Calculated properties

RbK3Na2As2 [P3m1, No. 156] | DFT (PBEsol) | lowest optical phonon at the zone centre (negative if imaginary): 49.62 cm⁻¹
Sc4Ru3Fe [I4/mmm, No. 139] | DFT (PBEsol) | lowest optical phonon at the zone centre (negative if imaginary): 114.3 cm⁻¹
Tl2PdClBr3 [Amm2, No. 38] | PET-OMat-S (machine-learned potential) | lowest optical phonon at the zone centre (negative if imaginary): 24.87 cm⁻¹
ScInZnSe3 [Cmcm] | DFT (PBEsol) | lowest optical phonon at the zone centre (negative if imaginary): 23.17 cm⁻¹